Simulation summary

Task: estimate the LDA result for P42/nmc tetragonal ZrO2 containing 12.5% lanthanum and 12.5% niobium on the metal sites (no applied stress, one SQS realization with cell contents Zr24La4Nb4O64) (remark: not checked against measurements).
Answer: computed band gap (counting any defect levels) 3.2 eV

Q: What does harmonic transition-state theory on RPBE//rev-vdW-DF2 give for the loss of one Cl atom from adsorbed SiCl3N(CH3)2 to the Co/Si-terminated CoSi(100) surface, leaving SiCl2N(CH3)2* and Cl* (remark: DFT didn't follow the whole path)?
A: The log10 of the backward rate constant in s⁻¹ (300 °C, per site at unit coverages) is -1.7 and the log10 of the reaction probability per collision from the gas (300 °C) is -14.5.